With DFT-r2SCAN, we obtain for orthorhombic intermetallic ZrTiIr (Pnma, orthorhombic) a Fermi-level DOS including spin-orbit effects of 0.68 per eV per atom and a cohesive energy with SOC of 6.36 eV atom⁻¹.